Simulation summary

gaseous SiH3I⁺, doublet, cation of: iodosilane | ωB97X-D3(BJ) | center–ligand internuclear distance R(Si–H) 1.468 Å | distance between the silicon and iodine atoms 2.557 Å | min ∠H-Si-H 116 ° | maximum H-Si-H angle 117 ° | smallest angle subtended at silicon by its hydrogen and iodine neighbours 96 ° | maximum bond angle θ(H-Si-I) 103 °
gaseous SiH3(tBu) | PBE0-D3(BJ) | Si-H bond distance, center to ligand 1.489 Å | Si-C bond distance, center to ligand 1.891 Å | q(Si) of the central atom, IAO 0.61 e | atoms-in-molecules (AIM) charge of the central Si atom 2.69 e
gas-phase reaction in which the acetylacetonate complex Ir(acac)(CO)₂ oxidatively adds SiH₄ to afford IrH(SiH₃)(acac)(CO)₂, acac: acetylacetonate | ωB97X-D3(BJ) | Si···H separation in the product after cleavage of this bond 2.66 Å | Si–H Mayer bond order in the product (broken bond) 0.07 | length of the newly formed Ir–Si bond in the product 2.36 Å | Ir–Si Mayer bond order in the product (new bond) 0.93 | length of the newly formed Ir–H bond in the product 1.61 Å | Ir–H Mayer bond order in the product (new bond) 0.82
first transition state in the aqueous cleavage of the Si-H bond of Si(OSiH3)3-H (a cluster model of silicon's native oxide) by H3PO4, 3 further explicit waters, etchant at 1 mol/L, associative path; at this point: Si-O forms and H transfer | B3LYP-D4/C-PCM | interatomic distance r(Si-H) for the bond to the departing group 1.470 Å | modulus of the imaginary frequency ωi 539 cm-1 | bond-forming Si–O distance 1.962 Å | angle θ between the incipient bond and the bond to the leaving group (LG) 83 °
second transition state in the aqueous oxidation of the Si-H bond of SiH(GeH3)F-H (a cluster model of SiGe) by peracetic acid, 3 further explicit waters, etchant at 1 mol/L, multistep oxidation; at this point: H-O forms, Si-H breaks, O-O breaks and H transfer | B3LYP-D4/C-PCM | interatomic distance r(Si-H) for the bond to the departing group 1.580 Å | modulus of the imaginary frequency ωi 546 cm-1
first transition state in the aqueous cleavage of the Si-H bond of Si(OSiH3)3-H (a cluster model of silicon's native oxide) by water (helped by HF), 3 further explicit waters, etchant at 1 mol/L, associative path; at this point: Si-O forms and 2 H transfers | B3LYP-D4/C-PCM | interatomic distance r(Si-H) for the bond to the departing group 1.478 Å | modulus of the imaginary frequency ωi 566 cm-1 | bond-forming Si–O distance 1.890 Å | angle θ between the incipient bond and the bond to the leaving group (LG) 86 °
first transition state in the aqueous cleavage of the Si-H bond of Si-H at a corner of a ten-atom cage cut from silicon and capped with H, as on a (111) face (a cluster model of silicon) by OH⁻, 3 further explicit waters, etchant at 1 mol/L, associative path; at this point: Si-O forms | B3LYP-D4/C-PCM | interatomic distance r(Si-H) for the bond to the departing group 1.486 Å | modulus of the imaginary frequency ωi 109 cm-1 | bond-forming Si–O distance 2.526 Å | angle θ between the incipient bond and the bond to the leaving group (LG) 77 °
the second transition state in the aqueous oxidation of the Si-H bond of Si(SiH3)(PH2)(OH)-H (a cluster model of silicon with phosphorus) by peracetic acid, 3 further explicit waters, etchant at 1 mol/L, multistep oxidation; at this point: H-O forms, Si-H breaks, O-O breaks and H transfer | B3LYP-D4/C-PCM | interatomic distance r(Si-H) for the bond to the departing group 1.558 Å | modulus of the imaginary frequency ωi 574 cm-1